According to r2SCAN, La4Au3Ge [Pmm2] (remark: the magnetic order is undecided) has a total magnetic moment per atom of 0.04 μB/atom.

At the HSE06 level, monoclinic K3 Na1 O8 W2 [C2/c, No. 15] shows a total magnetic moment per atom of 0.00 μB/atom.

According to r²SCAN+rVV10, monoclinic Li2SO4 (dilithium sulfate) [P21/c, No. 14] has a total magnetic moment per atom of 0.00 μB/atom.

At the r²SCAN+rVV10 level, monoclinic Rb2 Sb3 Te6 [C2/m, No. 12] shows a total magnetic moment per atom of 0.00 μB/atom.

At the r2SCAN level, Lu5Co2B6 [R-3m] shows a total magnetic moment per atom of 0.00 μB/atom.

At the HSE06 level, wurtz-stannite Li2CdGeO4 shows a total magnetic moment per atom of 0.00 μB/atom.

At the r2SCAN level, hexagonal Cu1 Ga1 Ge2 Y2 [P-6m2, No. 187] shows a total magnetic moment per atom of 0.00 μB/atom.

According to r2SCAN, orthorhombic Pd1 Y1 [Cmcm, No. 63] has a total magnetic moment per atom of 0.00 μB/atom.

At the r2SCAN level, tetragonal Ni4 Si3 Y2 Zn1 [P-4m2, No. 115] shows a total magnetic moment per atom of 0.00 μB/atom.

At the r2SCAN level, orthorhombic Ba1 Bi1 Pd2 [Pnma, No. 62] shows a total magnetic moment per atom of 0.00 μB/atom.

According to r2SCAN, hexagonal Ga3 Pu2 Zn1 [P63/mmc, No. 194] (remark: the magnetic order is undecided) has a total magnetic moment per atom of 1.90 μB/atom.

According to r²SCAN+rVV10, monoclinic AgCl2 (silver(II) chloride) [C2/m, No. 12] has a total magnetic moment per atom of 0.00 μB/atom.

At the HSE06 level, La2MgSnO6 [P21/c] shows a total magnetic moment per atom of 0.00 μB/atom.

According to r2SCAN, tetragonal Ba1 O9 Ta7 [P4/mmm, No. 123] has a total magnetic moment per atom of 0.00 μB/atom.

According to r2SCAN, perovskite lanthanum rhodium oxide has a total magnetic moment per atom of 0.00 μB/atom.

According to HSE06+D3, orthorhombic Sb1 Sc1 Se3 [Pnma, No. 62] has a total magnetic moment per atom of 0.00 μB/atom.

According to r2SCAN, Sc4Ga4O11 [P1] has a total magnetic moment per atom of 0.00 μB/atom.

According to HSE06, monoclinic gallium sesquiselenide has a total magnetic moment per atom of 0.00 μB/atom.

At the r²SCAN+rVV10 level, triclinic Cs2 Cu2 Sb2 Se5 [P-1, No. 2] shows a total magnetic moment per atom of 0.00 μB/atom.

At the r²SCAN+rVV10 level, Cs2PaF6 [Cmcm] shows a total magnetic moment per atom of 0.00 μB/atom.

According to r²SCANh, orthorhombic As1 La1 Te1 [Pnma, No. 62] has a total magnetic moment per atom of 0.00 μB/atom.

According to r2SCAN, tetragonal Mg1 Sn2 Y2 [P4/mbm, No. 127] has a total magnetic moment per atom of 0.00 μB/atom.

According to r2SCAN, ScFeAl [Amm2] has a total magnetic moment per atom of 0.57 μB/atom.

According to rev-vdW-DF2, orthorhombic Ga1 Pt1 Sr2 [Amm2, No. 38] has a total magnetic moment per atom of 0.00 μB/atom.